According to r2SCAN+rVV10, the reaction Y-O-H* + InMe3 → Y-O-InMe2* + CH4 (next cycle's ligand exchange; following O-H* + YCp3 → O-Y(C5H5)2* + CpH and then O-Y(C5H5)2* + H2O → O-Y(C5H5)(OH)* + CpH and then O-Y(C5H5)(OH)* + H2O → O-Y(OH)2* + CpH; the grafted Y is bonded to three O and one OH of the surface) on hydroxylated α-cristobalite SiO2(101) (single silanols, 4.9 OH/nm²) (1.63 nm² cell) (remark: a surface group had already gained or lost an atom, unlike in the equation; the reference surface relaxed to a lower form; the starting fragment isn't quite the equation's) has an energy of the slab's highest occupied state with respect to vacuum after reaction and desorption of any gaseous byproduct of -5.85 eV, a lowest unoccupied energy level of the product slab with respect to vacuum, without any gaseous by-product of -1.74 eV and a Δμ⊥ per cell after the step vs. the surface before it (positive outward, any gas product removed) of -0.24 e Å.
According to r2SCAN+rVV10, the reaction AlMe2* → AlMe* + Me* (further dissociation; following AlMe3 → AlMe2* + Me*; the grafted Al is bonded to three N and one Si of the surface) on bare β-Si3N4(0001) (1.50 nm² cell) (remark: a ligand had already left the adsorbed group, unlike in the equation; the starting fragment isn't quite the equation's) has an E_HOMO (slab, vs. vacuum, before reaction) of -5.66 eV, an energy of the slab's lowest unoccupied state relative to the vacuum level before reaction of -3.20 eV and a transition-state shift in the cell's outward dipole with respect to the surface before the reaction step of 0.17 e Å.